When Re1 Se8 W3 (P-6m2) (4.5 GPa) is calculated with PBE+D3(BJ), the change in volume is -6.648 %. We ran DFT-PBEsol on Co1 Se1 (P63/mmc) (1.5 GPa) and found that its change in volume is -0.922 %. We ran DFT-PBE on Au1 Cu1 O2 (R-3m) (6 GPa) and found that its change in volume is -4.114 %. When Pb1 Se2 Ta1 (P-6m2) (3 GPa) is calculated with DFT-PBEsol, the change in volume is -3.913 %. When Ge5 Sn3 (P3m1) (2 GPa) is calculated with DFT-PBE, the change in volume is -3.785 %. We ran DFT-PBEsol on hexagonal CuSe (5 GPa) and found that its change in volume is -5.502 %. We ran DFT (r2SCAN) on WMoO6 (P4/mmm) (at 7.5 GPa) and found that its change in volume is -2.861 %. We ran PBE+D3(BJ) on Mo1 Re1 S2 Se2 (P3m1) (1.5 GPa) and found that its change in volume is -2.491 %. We ran DFT-PBEsol on Co3 Ge1 Ir1 Si3 (R3) (6 GPa) and found that its change in volume is -2.373 %. We ran PBE+D3(BJ) on ZnSiN2 (R3m) (at 6 GPa) and found that its change in volume is -3.046 %. When Mg1 Se1 Sn1 Te1 (P-6m2) (1.5 GPa) is calculated with r2SCAN+rVV10, the change in volume is -4.673 %. We ran DFT-PBE on SnGe5 (P3m1) (at 6 GPa) and found that its change in volume is -8.602 %. We ran DFT-PBEsol on B1 Ga1 N1 Sb1 (R3m) (9 GPa) and found that its change in volume is -6.867 %. We ran DFT-PBE on Hf1 S4 Ti1 (P-4m2) (4 GPa) and found that its change in volume is -3.992 %. We ran DFT-PBEsol on Al2 Ba3 Hf3 (P-4m2) (6 GPa) and found that its change in volume is -11.67 %. When Mg1 O3 Zn2 (R3) (10 GPa) is calculated with DFT-PBEsol, the change in volume is -6.188 %. When Co1 Ru1 Si4 (R-3m) (10 GPa) is calculated with DFT-PBEsol, the change in volume is -4.694 %. When As1 I1 W1 (P-6m2) (1 GPa) is calculated with PBE+D3(BJ), the change in volume is -1.216 %. When Bi1 O6 Pb2 Ta1 (P4/mmm) (3 GPa) is calculated with DFT-PBE, the change in volume is -2.618 %. When YAgO3 (P63cm) (at 16 GPa) is calculated with DFT-PBE, the change in volume is -9.318 %. We ran DFT-PBEsol on Hf5CuSn3 (P63/mcm) (at 8 GPa) and found that its change in volume is -5.391 %. We ran DFT-PBE on YTaO4 (P-4m2) (at 12 GPa) and found that its change in volume is -6.056 %. We ran DFT-PBE on Cu1 O1 (P42/mmc) (2 GPa) and found that its change in volume is -1.190 %. When As4 Ga3 In2 P1 (R3m) (2 GPa) is calculated with DFT-PBEsol, the change in volume is -2.856 %. When Nd2ZnTiO6 (P4/mmm) (at 15 GPa) is calculated with DFT-PBEsol, the change in volume is -6.638 %. When Cu2 Nb1 (P6422) (3 GPa) is calculated with DFT-PBE, the change in volume is -1.608 %. When Sc2ZnSi (P4/mmm) (at 3 GPa) is calculated with DFT-PBEsol, the change in volume is -3.137 %. We ran rev-vdW-DF2 on B1 Fe1 N2 (P-3m1) (2 GPa) and found that its change in volume is -4.134 %. When Hg3 S2 Se1 (P3m1) (2 GPa) is calculated with DFT-PBE, the change in volume is -3.779 %. We ran DFT (r2SCAN) on Al2 P1 Sb1 (R3m) (8 GPa) and found that its change in volume is -9.165 %. We ran DFT-PBE on Ge1 Ni2 (P63/mmc) (10 GPa) and found that its change in volume is -4.876 %. We ran r2SCAN+rVV10 on Cd1 Pb1 Se2 (P4mm) (4 GPa) and found that its change in volume is -11.04 %.